Computed values

| Crystal | Space group | Method | Result |
|---|---|---|---|
| MnPt2Zn6 | C2/m | r2SCAN meta-GGA | mean atomic volume 14.2 Å^3/atom |
| monoclinic La4NiAl | No. 11 | r2SCAN meta-GGA | EFG tensor eigenvalue V_zz for Ni 5.60 ×10²¹ V/m²; nickel electric field gradient (EFG) asymmetry parameter 0.18; Ni quadrupolar coupling constant C_Q (absolute value) 21.9 MHz; highest ν_NQR(Ni) 11.0 MHz; EFG tensor eigenvalue V_zz for Al -0.54 ×10²¹ V/m²; aluminum electric field gradient (EFG) asymmetry parameter 0.14 |